| Formula | Symmetry | Method | Formation energy [eV/atom] |
|---|---|---|---|
| As4 Cs4 Ge1 Si1 | I222 | r²SCAN | -0.58 |
| O6 Pt1 V2 | C2/c | r²SCAN | -2.02 |
| Ga1 Nb3 | P4/mmm | r²SCAN | -0.15 |
| BaGeB2O6 | I4/m | r2SCAN+rVV10 | -2.55 |
| Au3 Cu1 Na1 Si4 Y3 | P63/mmc | PBEsol | -0.65 |
| Co1 Fe3 Sc2 | P4332 | r²SCAN | -0.25 |
| Al4 Cu3 Sb1 Se6 | R3 | r²SCAN | -0.68 |
| Cs1 O12 V3 Zr2 | P213 | r²SCAN | -2.97 |
| Ba3Sr2(O2)4F2 | C2/m | r²SCAN | -2.50 |
| As1 Ga1 O10 Y4 | Cc | r²SCAN | -3.08 |
| Al5 Ba2 Ir7 Pt2 Zr3 | Amm2 | r²SCAN | -0.95 |
| Na6SbAsO6 | Fmm2 | r²SCAN | -1.71 |
| La2 O3 S1 Sr1 | R3m | r²SCAN | -3.29 |
| Li1 Mn1 O9 P3 | P212121 | r²SCAN | -2.37 |
| As1 Cs1 Ir1 Pt1 Si1 | C2221 | r²SCAN | -0.55 |
| Mg2MnN2 | C2/m | r2SCAN+rVV10 | -0.76 |
| K1 Mo1 N2 | C2/c | r2SCAN+rVV10 | -0.54 |
| CuBe3 | R3m | r²SCAN | -0.12 |
| As4 Hf1 Mg1 Sc2 | I4/mmm | r²SCAN | -1.25 |
| As1 S23 Ta8 W4 | Cm | r²SCAN | -1.04 |
| Hf3NbSi4As4 | Pmma | r²SCAN | -0.72 |
| B3 Ca1 H1 N4 | P21/c | r²SCAN | -1.20 |
| Ag1 Pd6 Pt1 S8 | P-4 | OFR2 | -0.39 |
| Hf5Ni21Pt5Te10 | I4 | r²SCAN | -0.47 |